When ZnCd$_{2}$Ge$_{3}$As$_{6}$ [C2] is calculated with PET-MAD-S 1.6 (machine-learned potential), the V/N is 24.5 Å³/atom. We ran DD-RSH-CAM+SOC on Cd$_{2}$PCl$_{2}$ [C2/m] and found that its calculated E$_{g}$ is 3.25 eV. When Mg$_{3}$Hf$_{4}$Zr$_{2}$ intermetallic [P$\bar{1}$] (at 3 GPa) is calculated with SG4, the V/N is 21.5 Å³/atom. When Al5AsSb4 [R3m] (at 1.5 GPa) is calculated with r2SCAN meta-GGA, the volume change is -2.401 %.